Computed values

## clean Mo(110) surface, reaction Si(NCO)4 → Si(NCO)3* + NCO* at a full inhibitor layer of butanethiol (bound by BuSH → C4H9S* + ½ H2; 5.9 per nm²), 1.54 nm² cell, gas at 10 Pa
transition-state theory on rev-vdW-DF2//r2SCAN+rVV10 results
remark: not checked against measurements; from a constrained structure, not a true saddle; its electronic state is in doubt; the inhibitors move aside, over an unknown barrier; the top may be a constrained point on the way into the layer; with estimated vibrations
common logarithm of the net per-site reaction rate in s⁻¹ at 150 °C, competition from other reactions ignored: -40.1
common logarithm of the net per-site reaction rate in s⁻¹ at 250 °C, competition from other reactions ignored: -33.7
common logarithm of the net per-site reaction rate in s⁻¹ at 350 °C, competition from other reactions ignored: -29.2

## clean Cu(111) surface, tricarbonyl(trimethylenemethane)ruthenium adsorbed on a full inhibitor layer of imidazole (bound by imidazole → C3H3N2* + ½ H2; 6.1 per nm²), 1.48 nm² cell
transition-state theory on optB88-vdW//r2SCAN+rVV10 results
remark: not checked against measurements; with estimated vibrations
log10[k$_{des}$,mol (s⁻¹)] at 150 °C: 12.1